crystal, space group, case, method, remark, result
zinc-blende SiGe, F-43m, "interstitial H next to interstitial H, an ordered alloy, charge 0, C2v symmetry, local vibrational mode: the 2nd highest of 4, mainly a rattling of the whole H2 molecule", PBEsol at r²SCAN's lattice, -, "harmonic vibrational frequency (64-site supercell, single k-point) 719 cm⁻¹"
gaseous As(O)H, -, name: hydridooxoarsenic, PBE0-D3(BJ)//ωB97X-D3(BJ), not checked against measurements, ionisation energy (vertical) 9.97 eV; adiabatic ionization potential with rearrangement of the cation 8.11 eV; VEA 1.29 eV; adiabatic electron affinity 1.44 eV; vertical photodetachment energy of the anion 1.51 eV
amorphous In-Ga-Zn oxide (In:Ga:Zn = 3:2:1), -, "In atom (with a share of the trapped electrons; neighbours O at 2.13, 2.23, 2.26 and 2.34 Å; nearest metal In at 2.85 Å; 2.78 Å from the defect) at interstitial H (charge -1; as a hydroxyl; nearest metals Zn at 2.6 Å, Ga at 2.6 Å, In at 2.8 Å, Ga at 2.9 Å and Zn at 3.3 Å)", HSE06 on r²SCAN geometries, "such values missed their lab check, which had only other elements; a learned potential made the glass; metals trap two of the electrons, and in HSE06 such forms are almost never as stable as charge +1; includes a lasting rearrangement of the glass", QCC C_Q for In-115 -284 MHz; electric field gradient asymmetry parameter 0.07
"aqueous conversion of [Mg(NH3)(H2O)5]²⁺ (octahedral, singlet) to [Mg(NH3)(H2O)4]²⁺ (trigonal bipyramidal, singlet)", -, H₂O(l) used to balance the equation, LC-ωPBE-D3(BJ)/SMD//B3LYP-D4 with no outer waters, not checked against measurements, change in standard Gibbs free energy at 25 °C 13.7 kJ mol⁻¹
Cu2O, Pn-3m, bismuth dopant on a copper site, r2SCAN, -, "closest bismuth–oxygen distance, charge state +2 2.28 angstrom; Bi dopant offset from the lattice site at q = +2 0.04 angstrom; closest bismuth–oxygen distance, charge state +1 2.30 angstrom; Bi dopant offset from the lattice site at q = +1 0.01 angstrom; closest bismuth–oxygen distance, charge state 0 2.34 angstrom; Bi dopant offset from the lattice site at q = 0 0.00 angstrom"
"amorphous mixed oxide of indium, gallium and zinc in the atomic proportions 1:2:1", -, "O atom (neighbours Ga at 1.86 Å (which has 4 O), Ga at 1.88 Å (4 O), Zn at 2.11 Å (4 O); 2.43 Å from the defect) at interstitial H (charge 0; as H on metal; nearest metals Zn at 1.8 Å, Ga at 2.5 Å, Ga at 2.9 Å, Ga at 3.0 Å and Ga at 3.1 Å)", HSE06 on r²SCAN geometries, a learned potential made the glass; this form is never the stable one in HSE06, isotropic component of the ¹⁷O hyperfine tensor -41.7 MHz; smallest-magnitude ¹⁷O A-tensor principal component -29.9 MHz; oxygen-17 principal hyperfine parameter A of intermediate magnitude -30.2 MHz; principal ¹⁷O hyperfine coupling constant of largest magnitude -65.2 MHz
"AlN(0001), with NH2 on three in four of the top Al atoms and NH3 on the rest", -, "reaction N-H* + Mo(cht)(CO)3 → N-Mo(CO)3(cht·H)* (Mo(cht)(CO)3 = tricarbonyl(cycloheptatriene)molybdenum), 1.00 nm² cell", optB88-vdW//r²SCAN+rVV10, not checked against measurements; the polar slab has an unscreened field, "reaction energy from the separated reactants to the adsorbed products, with the surface annealed 1.02 eV"
Ru_W defect 3.1 Å beneath the Si-terminated surface of tetragonal WSi2(112), -, -, rev-vdW-DF2, -, vertical offset of Ru above the highest atoms of the clean substrate -3.20 angstrom; off-centre displacement of the ruthenium atom 0.07 angstrom; nearest-neighbor Ru–Si distance 2.54 angstrom; Ru Bader charge -0.65 e; Δr_max (host atoms) 0.18 angstrom
zircon-type HfSiO4, -, "silicon–oxygen divacancy, charge -1, spin 1/2, about C1 symmetry, nucleus: Hf with 8 O at 1.92 to 2.37 Å, 4.48 Å from the atom with the most spin", HSE06, this charge is never the stable one; the isotropic part lacks core polarization, isotropic hyperfine coupling constant of ¹⁷⁷Hf 5.63 MHz; b(¹⁷⁷Hf) in A∥ = a + 2b 0.66 MHz
CH overlayer on Pt(111), -, slab cell with a surface area of 1.29 nm², r²SCAN+rVV10//rev-vdW-DF2, the surface itself rearranges, "E_form per adsorbate (mean, 9.3 nm⁻², reference states CH4(g), H2(g)) 1.20 eV; E_form per adsorbate (mean, 11.7 nm⁻², reference states CH4(g), H2(g)) 1.37 eV; E_form per adsorbate (mean, 12.4 nm⁻², reference states CH4(g), H2(g)) 1.41 eV"
InN, P63mc, "glide on (10-10) with slip vector 1/3[-12-10], narrowly spaced planes, interplanar spacing 1.02 Å", PBEsol on r²SCAN geometries, not checked against measurements, unstable stacking fault energy γ_usf with in-plane relaxation also allowed 2085 mJ/m²
monoclinic HfO2, -, "tungsten dopant on a hafnium site, charge 0, spin 1, about C1 symmetry, nucleus: Hf with 7 O at 2.04 to 2.25 Å, 3.4 Å from the atom with the most spin", HSE06, hardly checked against measurements for such a metal; the isotropic part lacks core polarization, hafnium-177 hyperfine interaction tensor eigenvalue closest to zero 5.65 MHz; principal component of A(¹⁷⁷Hf) with the second-largest magnitude 5.97 MHz; ¹⁷⁷Hf A-tensor eigenvalue of largest magnitude 6.48 MHz
Ti2CN, I41/amd, "ruthenium in an interstitial position, atomically ordered alloy", PBEsol on r²SCAN geometries, not checked against measurements, "dissolution energy of Ru, referenced to bulk Ru 8.90 eV"
bare Al(111), -, "Mo atom (in C5MoO5; bonded to 5 C, and to 3 Al of the surface) of the adsorbed product of the step Mo(CO)6 → Mo(CO)5* + CO*, coverage 0.91 per nm²", RPBE ΔSCF on r²SCAN+rVV10 geometries, "its lab check passed, but had no case like this; its calibration, in a metal, may not carry over; the product may have lower forms; less sure for a transition metal in a compound", Mo 3d5/2 XPS peak position on a Fermi-referenced binding-energy scale calibrated with one measured line 228.40 eV
"amorphous mixed oxide of indium, gallium and zinc in the atomic proportions 3:1:1", -, interstitial H (charge -1), r2SCAN, "not checked against measurements; a learned potential made the glass; without the cell's charged background, about 0.2 eV higher per unit of positive charge; with the core hole its sign may differ; most sites include a lasting rearrangement of the glass; most sites probably have a lower form", "average over 16 defect sites of the mean initial-state O 1s core-level binding-energy shift of O atoms within 4 Å of the defect, relative to the same atoms without the defect -0.13 eV; initial-state O 1s core-level shift (CLS) in binding energy, averaged over O within a 4 Å radius of the defect versus the same atoms in the pristine host, lowest among 16 defect sites -0.27 eV; initial-state O 1s BE shift (avg. over O within 4 Å of the defect vs. same atoms without it, max. of 16 sites) -0.03 eV"
stepped Mo(321) with one Mo atom at a depth of 2.3 Å replaced by P, -, -, r²SCAN+rVV10 on rescaled rev-vdW-DF2 geometries, the same calculation in rev-vdW-DF2 missed its lab check on pure metals, "substitutional impurity formation energy (μ_P set by gaseous PH3 minus 3/2 H2, μ_Mo by bulk solid Mo) 0.02 eV; energy of the impurity at this site relative to the same kind of site 4.0 Å deep (negative means more stable here) -0.08 eV"